Calculated properties

isolated Co adatom on H-covered Ru(0001) (1 ML H, fcc sites) by rev-vdW-DF2 (remark: the same calculation in r2SCAN+rVV10 missed its lab check on metal adatoms) → adsorption energy referenced to the isolated gas-phase atom (negative if bound) -3.248 eV
Ta_1 on Cu(100) by r2SCAN+rVV10 (remark: this method missed its lab check on metal adatoms; functionals disagree on its spin) → adsorption energy referenced to the isolated gas-phase atom (negative if bound) -4.597 eV